formula & symmetry & case & method & V/N [A^3/atom] \\
\hline
SrCaTiSnO6 & Pmmm & - & PW91 & 12.8 \\
In5GaAs6 & P-4m2 & at 1.5 GPa & LDA & 25.8 \\